Simulation summary

a-InGaZnO4, O atom (bonded to 2 In, 1 Ga and 1 Zn; 2.60 Å from the defect) at an O vacancy holding two H (charge 0; as two H on metals; the missing O was bonded to 3 In and 1 Zn; nearest metals Zn at 1.9 Å, In at 2.2 Å, In at 2.2 Å, In at 2.3 Å and Zn at 3.0 Å) by LAK on r²SCAN geometries (remark: such values missed their lab check; a learned potential made the glass; the sign means little, as η is near 1) → ¹⁷O NMR quadrupolar coupling parameter C_Q -2.95 MHz